{"compound": "interfacial N dangling bond backed by two Si and one Al, with F added, in Si₃N₄ on the polar faces of Al₀.₂₅Ga₀.₇₅N", "system": "a-Si₃N₄, 1.1 Å from interface 1 on metal-polar Al₀.₂₅Ga₀.₇₅N(0001)", "method": "HSE", "remark": "one site in one model; a lower structure may be missing; the passivant doesn't stay bonded at the defect; the defect moves or rebonds away from this site; a nearby site is lower; a lower state of another sort isn't counted; this method missed its lab check", "transition level above valence band of Al0.25Ga0.75N (0/-1) [eV]": 1.07}